## PhSH adsorbed on bare Ru(0001), coverage 0.99 × 10¹⁴ cm⁻², molecular state
r²SCAN+rVV10 results
remark: at best metastable, as a reacted form is lower in r2SCAN+rVV10
shortest bond from adsorbate C to surface Ru: 2.12 Å
shortest bond from adsorbate S to surface Ru: 2.35 Å
largest Δd(C-C) on adsorption: 0.057 Å
largest change in sulfur-hydrogen bond length on adsorption: 0.038 Å
largest change in sulfur-carbon bond length on adsorption: 0.027 Å